{"compound": "monoclinic AlGaAs2", "space_group": "#10", "method": "r2SCAN", "mean distance from the As site to its 4 nearest neighbours [Å]": 2.470}
{"compound": "Ga2Al2AsSb3", "space_group": "Cm", "method": "r2SCAN", "mean distance from the As site to its 4 nearest neighbours [Å]": 2.509}
{"compound": "Ga2Al2N3As", "space_group": "Cm", "method": "r2SCAN", "mean distance from the As site to its 4 nearest neighbours [Å]": 2.282}
{"compound": "Cd3In2GaAs3S3", "space_group": "Cm", "method": "r2SCAN", "mean distance from the As site to its 4 nearest neighbours [Å]": 2.572}
{"compound": "rhombohedral Sn3AsO4F3", "space_group": "#146", "system": "cell parameters taken from Sn3PO4F3", "method": "r2SCAN", "remark": "doubtful: two programs disagree under PBEsol", "mean distance from the As site to its 4 nearest neighbours [Å]": 1.688}